crystal  system  functional  remark  quadrupole coupling C_Q of ¹⁷O [MHz]
amorphous mixed oxide of indium, gallium and zinc in the atomic proportions 1:4:1  O atom (bonded to 2 Ga and 1 Zn; 3.66 Å from the defect) at interstitial H (charge +1; as a hydroxyl; nearest metals Ga at 2.3 Å, Ga at 2.4 Å, Zn at 2.5 Å, Zn at 2.6 Å and Ga at 3.1 Å)  HSE06 on r2SCAN geometries  such values missed their lab check; a learned potential made the glass  6.29